Formula	Symmetry	Functional	Remark	Electron band mass [m_0]
potassium hexafluorobismuthate (KBiF6)	P312	DFT-HSE06	-	1.56
ordered CsCaBr2.5Cl0.5	Amm2	DFT-r2SCAN	-	0.47
HfRb2Br4I2	C2/m	DFT-HSE06	doubtful	1.60
Ga2InBAs2P2	Cm	DFT-r2SCAN	-	0.13
BaSrAl4S4Se4	C222	DFT (LDA)	-	0.66
SnLa2PbO6	R3	DFT (LDA)	-	1.94
ordered SrSb2.5As0.5	Cm	HISS	-	0.20
NbTl2FrSe3S	Cm	DFT-r2SCAN	-	0.79
TlCdRhCl6	P312	HISS+SOC	-	0.99
Cs2Rb6TeSe3	Fmm2	DFT-r2SCAN	-	0.33
Mg3ZnSTe3	R3m	TASK	-	0.22
Ba3SiO	Imma	HLE16	-	0.34